According to TM, rhombohedral La₂RuAlO₆ (R-3) has a density of states within about 0.4 eV of the Fermi energy of 0.361 states/eV per atom, a spin polarisation near the Fermi level of -71.24 % and a maximum site-projected spin moment of 0.712 μ_B. According to r2SCAN meta-GGA, rhombohedral ZnAlAsSe (R3m) (-1% (0001) biaxial strain) has a total energy per atom referenced to zero strain of 2.294 meV per atom and an average of the two in-plane principal stresses (tension taken as positive) of -1.580 GPa.